Calculated properties

crystal	symmetry	theory	remark	result
orthorhombic SrCaMgSbP	Cmc2$_{1}$	r2SCAN and r2SCAN+rVV10	signs depend on the cell's orientation	ionic Pockels tensor component r$_{33}$^ion 2.11 pm/V; ionic Pockels tensor component r$_{42}$^ion -0.30 pm/V; ionic Pockels tensor component r$_{51}$^ion 0.15 pm/V; ionic Pockels tensor component r$_{13}$^ion -0.09 pm/V; ionic Pockels tensor component r$_{23}$^ion 0.58 pm/V
cubic Ag$_{3}$Ge$_{5}$P$_{6}$	I$\bar{4}$3m	r²SCAN	signs depend on the cell's orientation	ionic Pockels tensor component r$_{41}$^ion 0.25 pm/V
orthorhombic Ba$_{2}$BiAlS$_{5}$	Cmc2$_{1}$	r2SCAN and r2SCAN+rVV10	signs depend on the cell's orientation	ionic Pockels tensor component r$_{51}$^ion -4.28 pm/V; ionic Pockels tensor component r$_{23}$^ion -2.00 pm/V; ionic Pockels tensor component r$_{33}$^ion -0.87 pm/V; ionic Pockels tensor component r$_{13}$^ion -0.77 pm/V; ionic Pockels tensor component r$_{42}$^ion -0.09 pm/V
orthorhombic Ca$_{5}$Ga$_{6}$O$_{14}$	Cmc2$_{1}$	r²SCAN	signs depend on the cell's orientation	ionic Pockels tensor component r$_{42}$^ion 0.58 pm/V; ionic Pockels tensor component r$_{13}$^ion 0.33 pm/V; ionic Pockels tensor component r$_{51}$^ion 0.11 pm/V; ionic Pockels tensor component r$_{33}$^ion -0.12 pm/V; ionic Pockels tensor component r$_{23}$^ion -0.02 pm/V